Benchmark for GdMn4Al8 (I4/mmm)

Lattice constant c. Calculations give 5.047 Å with PBE+U. In the lab it is 5.119 Å (CeMn4Al8 type).

Lattice constant a. Calculations give 8.861 Å with PBE+U. In the lab it is 8.887 Å (CeMn4Al8 type).